α-cristobalite SiO2(101) with 4.9 single silanols per nm², band of the O-H stretch of weakly hydrogen-bonded OH bonded to Si (the lower in wavenumber of 2 such; one mode per cell) at the reacting site after the step La-O-H* + HfCl4 → La-O-HfCl3* + HCl (earlier: LaCp3 binds at O-H and loses Cp as CpH, then H2O replaces the grafted group's Cp with OH, releasing CpH (twice)), 1.6 nm² cell / r²SCAN+rVV10 (remark: such values missed their lab check in r2SCAN+rVV10; the product may have lower forms) / harmonic vibrational wavenumber ν̃ 3690 cm-1 / harmonic frequency of the deuterated isotopologue (D replacing H) 2687 cm-1